Task: estimate the ωB97M-V//ωB97X-D3(BJ) result for the W(OH)₃ + OH dissociation channel of the isolated W(OH)₄ molecule (remark: not checked against measurements; a ground state's spin is unsure).
Answer: D_0 4.45 eV

Task: estimate the PBE0-D3(BJ)//ωB97X-D3(BJ) result for the gas-phase dissociation Si(nPr)(OMe)2 → Si(OMe)2 + nPr (remark: not checked against measurements).
Answer: D_0 1.65 eV

Task: estimate the ωB97M-V//ωB97X-D3(BJ) result for the gas-phase dissociation AlMe(NH3) → Al(NH3) + CH3 (remark: not checked against measurements; a structure keeps a stray imaginary mode).
Answer: D_0 3.06 eV

Q: What does ωB97M-V//ωB97X-D3(BJ) give for the Mn + F dissociation channel of the isolated MnF molecule (remark: not checked against measurements)?
A: The D_0 is 4.40 eV.

Task: estimate the ωB97M-V//ωB97X-D3(BJ) result for the removal of one hydrogen atom from an isolated MnH(CO) molecule to leave Mn(CO) (remark: not checked against measurements; a ligand is only loosely held, with no true bond).
Answer: D_0 2.14 eV

Q: What does CCSD(T)//ωB97X-D3(BJ) give for the gas-phase dissociation ZnMe(GeH3) → ZnMe + GeH3 (remark: not checked against measurements)?
A: The D_0 is 2.98 eV.

Task: estimate the ωB97M-V//ωB97X-D3(BJ) result for the gas-phase dissociation MoCl2(PMe3)2 → MoCl(PMe3)2 + Cl (remark: not checked against measurements; a ground state's spin is unsure).
Answer: D_0 4.69 eV

Task: estimate the PBE0-D3(BJ)//ωB97X-D3(BJ) result for the gas-phase dissociation AuMe(CO) → Au(CO) + CH3 (remark: not checked against measurements).
Answer: D_0 3.40 eV

Q: What does B2GP-PLYP-D3(BJ)//ωB97X-D3(BJ) give for the removal of one chlorine atom from an isolated WClBr₄ molecule to leave WBr₄ (remark: not checked against measurements)?
A: The D_0 is 2.82 eV.

Task: estimate the B2GP-PLYP-D3(BJ)//ωB97X-D3(BJ) result for the gas-phase dissociation SiMe3(CF3) → SiMe2(CF3) + CH3 (remark: not checked against measurements).
Answer: D_0 3.92 eV

Q: What does r²SCAN-D4//ωB97X-D3(BJ) give for the gas-phase dissociation NEt3 → NEt2 + C2H5 (parent molecule: triethylamine) (remark: not checked against measurements)?
A: The D_0 is 2.70 eV.

Q: What does ωB97M-V//ωB97X-D3(BJ) give for the gas-phase dissociation GeMe2(OMe)2 → GeMe(OMe)2 + CH3 (remark: not checked against measurements)?
A: The D_0 is 3.45 eV.

Q: What does r²SCAN-D4//ωB97X-D3(BJ) give for the gas-phase dissociation SiH(OMe)3 → SiH(OMe)2 + OCH3 (remark: not checked against measurements)?
A: The D_0 is 4.86 eV.

Task: estimate the CCSD(T)//ωB97X-D3(BJ) result for the removal of one chlorine atom from an isolated HfClBr₃ molecule to leave HfBr₃ (remark: not checked against measurements).
Answer: D_0 5.19 eV

Q: What does r²SCAN-D4//ωB97X-D3(BJ) give for the gas-phase dissociation Rh(CO)(CNMe) → Rh(CO) + CNMe (CNMe: methyl isocyanide) (remark: not checked against measurements)?
A: The D_0 is 1.98 eV.

Task: estimate the ωB97M-V//ωB97X-D3(BJ) result for the gas-phase dissociation AlEt3 → AlEt2 + C2H5 (remark: not checked against measurements).
Answer: D_0 3.36 eV

Task: estimate the PBE0-D3(BJ)//ωB97X-D3(BJ) result for the gas-phase dissociation GeMe2(SiH3) → GeMe(SiH3) + CH3 (remark: not checked against measurements).
Answer: D_0 2.31 eV

Q: What does ωB97M-V//ωB97X-D3(BJ) give for the gas-phase dissociation WCp2H2 → WCp2H + H (remark: not checked against measurements)?
A: The D_0 is 3.07 eV.

Q: What does CCSD(T)//ωB97X-D3(BJ) give for the gas-phase dissociation GaMeI → GaI + CH3 (remark: not checked against measurements)?
A: The D_0 is 0.90 eV.

Q: What does PBE0-D3(BJ)//ωB97X-D3(BJ) give for the gas-phase dissociation Si(NH2)(OMe) → Si(OMe) + NH2 (remark: not checked against measurements)?
A: The D_0 is 4.32 eV.

Q: What does ωB97M-V//ωB97X-D3(BJ) give for the gas-phase dissociation AlMe(iPr) → AlMe + iPr (remark: not checked against measurements)?
A: The D_0 is 1.29 eV.

Q: What does B2GP-PLYP-D3(BJ)//ωB97X-D3(BJ) give for the gas-phase dissociation SnH(NH2) → SnH + NH2 (remark: not checked against measurements)?
A: The D_0 is 3.19 eV.

Q: What does PBE0-D3(BJ)//ωB97X-D3(BJ) give for the removal of one fluorine atom from an isolated SnF(OH)₃ molecule to leave Sn(OH)₃ (remark: not checked against measurements)?
A: The D_0 is 4.64 eV.

Task: estimate the B2GP-PLYP-D3(BJ)//ωB97X-D3(BJ) result for the removal of one chlorine atom from an isolated Te(SiH₃)Cl molecule to leave Te(SiH₃) (remark: not checked against measurements).
Answer: D_0 2.45 eV